According to HSE06+D3, rhombohedral tellurium disulfide in R-3m, No. 166 has a calculated bandgap energy of 0.73 eV. At the HSE level, tetragonal PbBiAl2O5F in P4_2/m, No. 84 shows a calculated bandgap energy of 3.13 eV. According to r²SCAN, hexagonal Ce3O in P6_322, No. 182 has a calculated bandgap energy of 0.00 eV. At the HSE level, trigonal disodium sulfite in P-3, No. 147 shows a calculated bandgap energy of 6.44 eV.